Computed values

## trigonal CoN2F2 (space group P-3m1, No. 164)
r²SCAN+rVV10 results
in-plane (ab) hole effective mass: 20 m_0

## rhombohedral yttrium palladium boride (Y2Pd6B) (space group R-3m, No. 166)
DFT (r2SCAN) results
absorption cross section per unit volume of a small sphere in water from 400 to 700 nm: 13 μm²/μm³
absorption cross section per unit volume of a small sphere in water from 700 to 1350 nm: 5.7 μm²/μm³

## monoclinic strontium silver bismuth telluride (SrAgBiTe3) (space group P21/m, No. 11)
r²SCAN+rVV10 results
volume: 32.3 Å³ per atom

## tetragonal YBiOSe2 (space group P4/nmm, No. 129)
r²SCAN+rVV10 results
K/μ: 2.59
longitudinal wave velocity: 3.86 km/s
speed of sound (transverse waves): 1.95 km/s
mean sound speed: 2.19 km/s
Debye characteristic temperature: 228 K
κ_min: 0.53 W/m·K

## Ba2In3Bi2 (space group C2/m)
r²SCAN+rVV10 results
EF-referenced center of mass of the occupied Bi 6s partial DOS: -10.92 eV
Bi 6p orbital occupancy per atom: 3.8
EF-referenced center of mass of the occupied Bi 6p partial DOS: -2.32 eV

## monoclinic K2Mn(SO4)F3 (space group P21/c, No. 14)
r²SCAN+U results
C44: 11.7 GPa
C55: 10.3 GPa
C66: 12.6 GPa
C15: -2.4 GPa
C25: 2.1 GPa
C35: 2.4 GPa

## hexagonal Ta-Fe-Sn compound Ta2Fe3Sn (space group P63/mmc, No. 194)
DFT (r2SCAN) results
worst-axis resistivity scaling figure of merit ρ0 × λ: 32.1 ×10⁻¹⁶ Ω m²

## orthorhombic La-Ag compound LaAg3 (space group Pmmn, No. 59)
DFT (r2SCAN) results
unscreened Drude ħω_p: 3.66 eV
minimum principal-axis bare plasma energy ħω_p,min: 3.07 eV
lowest plasmon energy: 9.71 eV
negative of the ratio of the real to the imaginary part of the permittivity at 633 nm: 0.75
fraction of incident sunlight absorbed by an opaque specimen: 37 %
luminous transmittance of a 10 nm thick film: 39 %